Calculated properties

Crystal; Symmetry; Functional; Ga 4p orbital occupancy per atom; Barycentre of the filled part of the Ga 4p band referenced to the Fermi energy [eV]
Y₂MnGa₆; #225; r²SCAN; 2.2; -3.36